First-principles data

At the HSE06 hybrid DFT level, ordered Na0.25Li0.75AuBr2 (R-3m) (ε_biax = +2.4% in the (0001) plane) shows a lattice constant a of 8.633 Å, a lattice constant c of 22.72 Å, a density of 4.997 g/cm³, a mean distance to the nearest neighbour of 2.515 Å, a shortest distance from Li to its first shell of neighbours of 2.792 Å and a longest distance from Li to its first shell of neighbours of 2.849 Å.

At the r2SCAN meta-GGA level, C2NOZr4 (P-1) shows a formation energy of -1.78 eV/atom.

According to r2SCAN meta-GGA, Sc3BiTe2 (Immm) has a density of states within about 0.2 eV of the Fermi level of 0.647 states/eV per atom.

At the mBJ level, magnesium telluride (F-43m) (uniaxially strained by -4.5% along [111]) shows a median energy of the optical transitions of 5.754 eV.

According to DFT (PBEsol), Ti3Co5 (P4/mmm) has an elastic constant C13 of 136.1 GPa, an elastic constant C33 of 281.6 GPa, an elastic constant C44 of 78.40 GPa, a largest spin moment on one atom of 1.177 μB, a Poisson's ratio (Hill average) of 0.333 and a longitudinal speed of sound in a polycrystal of 6.123 km/s.

According to DFT (PBEsol), Ni2O6Sr (P-31m) (remark: doubtful: two programs disagree under PBEsol; without LO-TO splitting) has a highest zone-center phonon frequency of 638 cm-1.

At the HSE06 hybrid DFT level, Y4CoNi3Sn2 (Cm) shows a volume of 20.0 Å³/atom.

At the r2SCAN meta-GGA level, Al2InGa5As7Sb (Pm) (+1% uniaxial strain along [001]) shows a volume of 24.4 Å³/atom.

At the r2SCAN meta-GGA level, Al8AsN2P4Sb (Fmm2) (+4.5% [001] uniaxial strain, lateral dimensions fixed) shows a uniaxial stress, positive in tension of 5.482 GPa.

At the MACE-MPA-0 (machine-learned potential) level, AgSe3Sn2 (C2/m) (C2/m ordering) shows a transverse speed of sound in a polycrystal of 1.683 km/s and an elastic Debye temperature of 192.8 K.

At the mBJ level, Ag2F5OP (Imm2) shows a mean electron effective mass of 0.76 m_e.

According to DFT (PBEsol), Cu2SiSe3 (P21/c) (-1.5% biaxial strain in the (001) plane) has a volume of 19.8 Å³/atom.

At the PET-OMat-S (machine-learned potential) level, Tm2PdPtBi2 (P-4m2) shows a volume of 24.9 Å³/atom.

According to PET-OMat-S (machine-learned potential), ordered Ga0.75Al0.125In0.125As0.875Sb0.125 (Cm) (uniaxially strained by -0.5% along [001]) has a volume of 25.1 Å³/atom.

According to N12, AgSe8Y5 (I-4) (shear strain of +3.38% between the [001] and [100] directions) has an onset of strong absorption (10 per μm) of 2.046 eV, a reflectance at 589 nm of 39.54 %, a refractive index at 589 nm of 4.310, an extinction coefficient at 589 nm of 0.563, a refractive index at 193 nm of 1.712 and an extinction coefficient at 193 nm of 2.226.

At the PBEsol+DMFT level, Cs2VBr4I2 (I4/mmm) shows a largest lasting moment of a d shell in the paramagnet of 1.172 μB and a largest instantaneous moment of a d shell of 1.783 μB.